At the DFT-r2SCAN level, monoclinic wolframite scandium niobate (calculated at 600 K) shows a frequency below which heat is carried (50%) of 92 cm-1 and a frequency below which heat is carried (90%) of 313 cm-1.
According to DFT-r2SCAN, hexagonal Ba3O26Si4Ta6 (P-62m) (remark: signs depend on the cell's orientation) has a second-harmonic coefficient (d11) of 0.79 pm/V.
According to DFT-r2SCAN, post-perovskite calcium stannate (calculated at 300 K) has a median speed (heat carriers along the worst direction) of 2.5 km/s and a median lifetime (heat carriers along the worst direction) of 11 ps.
According to r²SCAN+U, rhombohedral O6Sc2TiV (R3) (calculated at 300 K) has a frequency below which heat is carried (50%) of 85 cm-1 and a frequency below which heat is carried (90%) of 206 cm-1.
At the DFT-r2SCAN level, orthorhombic BaN2O2Si2 (Cmc21) shows a strongest infrared line of 843 cm-1, a strongest infrared line's intensity of 1498 km/mol, a total infrared intensity of 6589 km/mol and a highest polar longitudinal frequency of 1087 cm-1.
At the DFT-r2SCAN level, tetragonal gadolinium pyrosilicate (P41212) (calculated at 600 K) shows a frequency below which heat is carried in 100 nm grains (50%) of 63 cm-1 and a frequency below which heat is carried in 100 nm grains (90%) of 147 cm-1.
According to DFT-r2SCAN, orthorhombic Cd2MgSe3 (Imm2) has a refractive indices for light polarised (along a) of 2.361, a refractive indices for light polarised (along b) of 2.350 and a refractive indices for light polarised (along c) of 2.347.
At the r²SCAN and r²SCAN+rVV10 level, tetragonal Ba5OS4 (I4) (remark: signs depend on the cell's orientation) shows an electrons' part of the Pockels coefficient (r51) of 0.11 pm/V, an electrons' part of the Pockels coefficient (r33) of -1.27 pm/V, an electrons' part of the Pockels coefficient (r13) of 0.11 pm/V and an electrons' part of the Pockels coefficient (r41) of 0.00 pm/V.